BaSr$_{3}$Ca$_{2}$O$_{6}$ (space group C2/m, no. 12) by r2SCAN => energy of formation -2.97 eV/atom
CPb3 (space group P3m1) by PET-MAD-S 1.6 (machine-learned potential) (remark: without LO-TO splitting) => top optical phonon 515 cm-1
ordered Li$_{3}$As$_{0.5}$Sb$_{0.5}$ (space group P$\bar{6}$m2, no. 187) by HSE06 => calculated band gap 0.92 eV
ordered Mg$_{0.25}$Hg$_{0.75}$Te (space group R3m, no. 160) by HSE06 => calculated band gap 0.39 eV